DFT results

| crystal | space group | system | functional | remark | result |
|---|---|---|---|---|---|
| CoAlO4 | Cmmm | - | r2SCAN | - | net moment 0.33 μB/atom |
| TaSe3 | P21/m | Au substituting for Ta (site 1 of 2), 1 in 12 | rMS-RPBEl | - | density of states within about 0.4 eV of the Fermi level 0.255 states/eV per atom |
| AgGaTe2 | I-42d | Fe substituting for Ag, 1 in 8 | HSE06 | doubtful: it includes the strain energy of another functional's geometry | substitution energy 0.46 eV |
| InGaAl₄Sb₄As₂ | Cm, #8 | - | GAM | - | volume 29.8 Å³/atom |
| HfMoSi | P31m, #157 | Nb-on-Mo substitution, 1 in 9 | r2SCAN | - | lattice constant a 7.036 Å; lattice constant c 3.474 Å; mean distance from the doped site to its 4 nearest neighbours 2.616 Å; change in volume per atom 0.838 % |
| Nb₄GeSe₈ | C2/m, #12 | 2D sheet, 1 layer | GAM | doubtful: it includes the strain energy of another functional's geometry | energy of formation -0.35 eV/atom |
| In5GaAs3Sb3 | Cm | neutral Ga interstitial, 36-atom cell | HSE06 | - | calculated gap between filled and empty levels 0.000 eV |
| Li₃PrSb₂ | P3̄m1, #164 | - | HSE06 | - | calculated band gap 0.00 eV |
| φ-AgIn2 | I4/mcm | - | v2-sregTM | doubtful | density of states within about 0.4 eV of the Fermi level 0.365 states/eV per atom |
| As₂SSe₂ | R3̄m, #166 | 2D sheet, 2 layers | HSE06+D3 | - | electron affinity 4.36 eV |
| URhGa | P6̄2m, #189 | neutral U self-interstitial, 27-atom cell, from the pure elements | r2SCAN | doubtful: it includes the strain energy of another functional's geometry | defect formation energy 3.58 eV |
| CaIrPtSi₂ | Cmme, #67 | Ag-on-Ir substitution, 1 in 6 | r2SCAN | doubtful | substitution energy 2.22 eV |
| NiCu | C2/m | (001) surface, 17.0 Å film | vdW-DF-cx | doubtful | spin polarisation near the Fermi level -41.55 % |
| La₃Au₂As₄ | C2/m, #12 | - | MACE-MPA-0 (machine-learned potential) | - | shear modulus (Hill average) 23.76 GPa; Young's modulus (Hill average) 63.36 GPa; Poisson's ratio (Hill average) 0.333; longitudinal speed of sound in a polycrystal 3.420 km/s; transverse speed of sound in a polycrystal 1.710 km/s; elastic Debye temperature 194.8 K |
| Ni₄CuIn | F4̄3m, #216 | neutral H in an interstitial position, 24-atom cell | r2SCAN | not the ground state; doubtful | density of states within about 0.4 eV of the Fermi level 0.897 states/eV per atom |
| Y₃ZnGa₂ | P3̄m1, #164 | - | LDA | - | density of states within about 0.4 eV of the Fermi level 0.603 states/eV per atom |